formula	symmetry	case	functional	remark	Si-29 contact hyperfine constant [MHz]	²⁹Si dipolar hyperfine coupling T (A∥ = a_iso + 2T) [MHz]
4H-SiC	#186	complex of a B atom occupying a Si lattice site and a vanadium atom occupying a Si lattice site, 4H polytype, charge -1, spin 1/2, on the hexagonal site of Si and the quasi-cubic site of Si, about C1 symmetry, nucleus: Si with 4 C at 1.87 to 1.90 Å, 3.2 Å from the atom with the most spin	PBEsol on HSE06 geometries	the isotropic part lacks core polarization	-37.5	-1.94
diamond cubic Si	-	Bi–vacancy pair (Bi_Si–V_Si), charge +1, spin 1, about Cs symmetry, nucleus: Si with 3 Si at 2.34 to 2.37 Å and 1 Bi at 2.77 Å, 4.52 Å from the atom with the most spin	hybrid DFT (HSE06)	the ground state is unsure; rough, as it's sensitive to the k-mesh; the isotropic part lacks core polarization	-3.62	-1.63
β-Si₃N₄	#176	Si-Si pair (Si_N–Si_N), charge +1, spin 1/2, on the N site with 3 Si at a mean 1.73 Å and the N site with 3 Si at a mean 1.73 Å, about C3 symmetry, nucleus: Si with 4 Si at 2.20 to 2.43 Å, part of the defect and with the most spin	PBEsol on HSE06 geometries	this charge is never the stable one; the isotropic part lacks core polarization	-56.9	-37.0